First-principles data

Task: estimate the PBE0-D3(BJ) result for the gas-phase reaction SiF → Si + F.
Answer: reactant Si-F distance to the leaving group 1.612 Å, overall Wiberg-Mayer bond order between the leaving ligand and the rest of the complex 0.82, inverse compliance constant of the breaking bond 473 N/m, q_Bader(LG), reactant (LG = leaving group) -0.88 e and D_e to unrelaxed fragments 578 kJ/mol

Task: estimate the PBE0-D3(BJ) result for the gas-phase reaction SiFCl3 → SiCl3 + F.
Answer: reactant Si-F distance to the leaving group 1.575 Å, overall Wiberg-Mayer bond order between the leaving ligand and the rest of the complex 0.66, inverse compliance constant of the breaking bond 575 N/m, q_Bader(LG), reactant (LG = leaving group) -0.85 e and D_e to unrelaxed fragments 623 kJ/mol